Simulation summary

Calculations on a Zn atom (bonded to 4 O; 3.88 Å from the defect) at an O vacancy (charge +2; the missing O was bonded to 1 In, 1 Ga and 1 Zn; nearest metals Zn at 2.3 Å, In at 2.6 Å, Ga at 2.7 Å, Zn at 3.2 Å and In at 3.4 Å) in amorphous InGaZnO4 with HSE06 on r2SCAN geometries (remark: such values missed their lab check; a learned potential made the glass; the sign means little, as η is near 1) yield a quadrupole coupling C_Q of ⁶⁷Zn of -22.6 MHz.